Computed values

formula	space group	case	functional	remark	result	expt.
Sn₃TiSAsSe₆	Pm	intermediate pair	r2SCAN+D3(BJ)	-	density of states within about 0.4 eV of the Fermi energy 0.241 states/eV per atom	-
Cu₉YMg₂	R3̄m	-	PBEsol	-	density of states within about 0.4 eV of the Fermi energy 0.437 states/eV per atom; modulus of rigidity (Hill average) 48.83 GPa; VRH Young's modulus 128.4 GPa; c11 183.3 GPa; c12 82.38 GPa; c13 77.29 GPa	-
Nb₂ZrP	Cmcm	point defect P(Nb)⁰, supercell of 24 atoms	HSE06	-	density of states within about 0.4 eV of the Fermi energy 0.355 states/eV per atom	-
HfCu₂Se₃(110) slab	C2/m	film thickness 7.5 Å	HSE06	-	calculated E_gap 2.14 eV	-
Mo₂NbTaAs₈	Pm	-	mBEEF	-	density of states within about 0.4 eV of the Fermi energy 0.337 states/eV per atom	-
AlZnDy	P6̄2m	-	mBEEF	-	net magnetization 1.62 Bohr magnetons per atom	-
AuPd₃Cr(001) slab	C2/c	film thickness 4.5 Å	HSE06	not the ground state; doubtful: it includes the strain energy of another functional's geometry	surface energy per unit area 1.17 J m-2	-
Pd2Ag7	P-62m	Cd substituting for Ag (13-fold site), 1 in 21	r2SCAN+rVV10	doubtful: it includes the strain energy of another functional's geometry	substitution energy E_sub -0.50 eV	-
Pt₁₂CrTi₃	P4/mmm	point defect V(Ti)⁰ (site 1 of 2), 32-atom supercell, elemental reference states	PBEsol	-	ΔE_f 3.82 eV	-
GaNiFeMn(110) slab	F4̄3m	film thickness 8.0 Å	HISS	doubtful: it includes the strain energy of another functional's geometry	surface energy per unit area 0.42 J m-2	-
ReMoS₃Te	Pm	point defect Bi(Mo) (3-fold site), 1/4 substitution	SOGGA	-	density of states within about 0.4 eV of the Fermi energy 0.411 states/eV per atom	-
YbPb	P4/mmm	neutral Pb vacancy, 32-atom cell	PBEsol	doubtful	density of states within about 0.4 eV of the Fermi energy 4.826 states/eV per atom	-
Ag₂KRb₃P₂	Pm	-	HSE06	-	calculated maximum gap around the Fermi energy 1.825 eV; calculated HOMO-LUMO gap 1.825 eV	-
Ga₂Co₃Ge	Cmmm	-	optPBE-vdW	-	density of states within about 0.4 eV of the Fermi energy 0.572 states/eV per atom; spin polarization around the Fermi energy 17.27 %; highest spin moment of any atom 0.525 Bohr magnetons	-
LaAgOSe	P4/nmm	(100) surface, 10.2 Å film	r2SCAN+D3(BJ)-ATM	-	electron affinity (EA) 2.59 eV	-
Nb₃AsP₂(010) slab	Fdd2	film thickness 10.7 Å	PBEsol	-	surface energy per unit area 2.27 J m-2	-
Bi₂Ti	Fddd	-	PBEsol	-	bulk elastic modulus 82 GPa	-
Ga₄Zn₂Ag₅(110) slab	C2/m	film thickness 9.0 Å	PBEsol	-	work function 4.21 eV	-
Ga₂MnS₂Se₂	P1	point defect Sn(Ga) (site 2 of 2), 1/10 substitution	r2SCAN+rVV10	-	total spin magnetic moment of the cell 24 Bohr magnetons; highest spin moment of any atom 4.378 Bohr magnetons	-
AlTlAg₂S₄	I4̄	point defect Zn(Ag) (site 1 of 2), 1/8 substitution	PBEsol	-	substitution energy E_sub -0.69 eV	-
IrTaSi	Pnma	point defect Ir(Si)⁰, supercell of 24 atoms	HSE06	-	density of states within about 0.4 eV of the Fermi energy 0.255 states/eV per atom	-
Al₄Ga₈AsPSb₁₀	Cm	-	r2SCAN	-	formation energy -0.25 eV atom⁻¹	-
RhPt2	I4/mmm	neutral H interstitial, 27-atom cell, Pt-rich	optB88-vdW	doubtful: it includes the strain energy of another functional's geometry	ΔE_f 0.96 eV	-
In₄CuAg₂(001) slab	C2/m	film thickness 16.2 Å	HSE12s	-	work function 4.06 eV	-
Ni₂PdFe₂Mn(110) slab	P4mm	film thickness 5.5 Å	r2SCAN	-	density of states within about 0.2 eV of the Fermi energy 0.646 states/eV per atom; spin polarization around the Fermi energy -62.46 %; highest spin moment of any atom 4.170 Bohr magnetons	-
Cu₃LaGe₂(101̄0) slab	P6₃/mmc	film thickness 3.5 Å	HSE06	doubtful	work function 3.78 eV	-
Al₃InP₂Sb₂	Cmm2	point defect Al(In)⁰, supercell of 32 atoms	HSE06	-	average displacement of first-nearest-neighbor atoms away from the defect site -0.132 angstrom; largest displacement of a host atom 0.134 angstrom	-
zinc selenide(101) slab	P4₂/mnm	film thickness 10.4 Å	r2SCAN	-	valence band maximum below the vacuum level 6.02 eV	ZnSe (phase not stated): ionisation energy 6.82 eV (photothreshold)
In7PAsSb5	P1	neutral As-on-Sb antisite (site 3 of 5), 28-atom cell	PBEsol	-	calculated HOMO-LUMO gap 0.000 eV	-
InCu₄Pd₇(001) slab	P1̄	film thickness 19.8 Å	r2SCAN+SOC	-	density of states within about 0.2 eV of the Fermi energy 0.425 states/eV per atom	-
Co₇Hf₄Ge₆	Im3̄m	point defect Cd(Ge), 16.7% Cd-doped	HSE06	-	density of states within about 0.4 eV of the Fermi energy 0.329 states/eV per atom	-
Al₅CuRh₆(010) slab	Cmmm	film thickness 12.6 Å	HSE06	-	density of states within about 0.2 eV of the Fermi energy 0.271 states/eV per atom	-